Mo5Ge3 (I4/mcm, tetragonal), -2.25% uniaxial strain along [110], other dimensions held
functional: HSEsol
calculated band-gap energy: 0.0 eV
observed: unstrained Mo5Ge3 (I4/mcm): band gap = 0 eV (metallic, no gap)